DFT results

Hf2In2C in No. 166; DFT (r2SCAN); electrons per atom (filled shells, Hf 5d) 2.9; band centre from the Fermi level (filled shells, Hf 5d) -2.85 eV; electrons per atom (filled shells, In 5s) 1.1; band centre from the Fermi level (filled shells, In 5s) -5.29 eV; electrons per atom (filled shells, In 5p) 2.0; band centre from the Fermi level (filled shells, In 5p) -2.73 eV